Compound, Space group, System, Functional, Volume [Å³/atom]
cobalt monogermanide, #194, initial structure: wurtzite, PET-OMat-S (machine-learned potential), 16.5
In6N3PAs2, #156, "P3m1-ordered, unlike-pair fraction 8%", PET-MAD-S 1.6 (machine-learned potential), 21.0